DFT results

[DFT-r2SCAN] cubic BiPdGd [F-43m, no. 216], H_i defect: change in cell volume induced by one extra hydrogen atom = 2.2 Å3, difference in total cell magnetic moment (with minus without one interstitial H atom) = 0.01 μ_B
[DFT-r2SCAN] HfZr2N4 [Cmcm], interstitial H: change in cell volume induced by one extra hydrogen atom = 0.7 Å3, difference in total cell magnetic moment (with minus without one interstitial H atom) = 0.00 μ_B
[DFT-r2SCAN] trigonal Al4In2O9 [P-3c1, no. 165], H_i defect: change in cell volume induced by one extra hydrogen atom = 8.2 Å3, difference in total cell magnetic moment (with minus without one interstitial H atom) = 0.00 μ_B
[DFT-r2SCAN] triclinic Ge3Si13 [P1, no. 1], H_i defect: change in cell volume induced by one extra hydrogen atom = 8.0 Å3, difference in total cell magnetic moment (with minus without one interstitial H atom) = 0.00 μ_B
[DFT-r2SCAN] In3AlN4 [Cm], interstitial H: change in cell volume induced by one extra hydrogen atom = 12.9 Å3, difference in total cell magnetic moment (with minus without one interstitial H atom) = 0.00 μ_B
[DFT-r2SCAN] cubic NbGe [P213, no. 198], H_i defect: change in cell volume induced by one extra hydrogen atom = 1.5 Å3, difference in total cell magnetic moment (with minus without one interstitial H atom) = 0.00 μ_B